Calculated properties

Cd2OS in P3m1, No. 156, P = 1 GPa
functional: HSE
volume: 20.3 Å³/atom

ordered Mg0.5Zn0.5TlF3 in Fm-3m, No. 225
functional: r²SCAN
formation energy from the elements: -2.71 eV/atom

Al3Ru2 in I4/mmm, No. 139
functional: HSE
remark: without LO-TO splitting
top zone-centre optical mode: 418 cm-1

As2Be2Ra in I4/mmm, No. 139
functional: HSE
theoretical band gap: 0.85 eV